Computed values

| Crystal | Space group | Theory | Root-mean-square displacement of Sr along one axis at 0 K [Å] | Root-mean-square displacement of Ni along one axis at 0 K [Å] | Root-mean-square displacement of Se along one axis at 0 K [Å] | Root-mean-square displacement of Cl along one axis at 0 K [Å] | Root-mean-square displacement of O along one axis at 0 K [Å] |
|---|---|---|---|---|---|---|---|
| Sr2NiSe2O6Cl2 | P2_1/c | r2SCAN+U | 0.045 | 0.043 | 0.039 | 0.060 | 0.063 |